Simulation summary

Iodine incorporated on the tellurium sublattice in Hg3Te2Cl2 (I2_13, No. 199) (1 in 8) was studied in DFT (LDA) (remark: doubtful: it includes the strain energy of another functional's geometry), where its ΔE_sub equals 0.27 eV.
Copper incorporated on the cobalt sublattice in L21 Co2FeAl (1 in 16) was studied in DFT-PBEsol, where its ΔE_sub equals 0.83 eV.
As substituting for N (next to 1 Ta and 5 Zr) in Zr5TaN6 (Pm) (1 in 12) was studied in OFR2 (remark: doubtful: it includes the strain energy of another functional's geometry), where its ΔE_sub equals 4.98 eV.
Gallium incorporated on the palladium sublattice in PdSnSe3 (C2/m, No. 12) (1 in 6) was studied in DFT-PBEsol (remark: doubtful: it includes the strain energy of another functional's geometry), where its ΔE_sub equals 0.12 eV.